DFT-r2SCAN gives Ta3MoCo2Cu2 (space group P4mm) a density of 12.80 g/cm³, a mean distance to the nearest neighbour of 2.582 Å, a lattice constant a of 4.486 Å, a lattice constant c of 5.696 Å and a mean distance from the Ta site to its 14 nearest neighbours of 2.872 Å.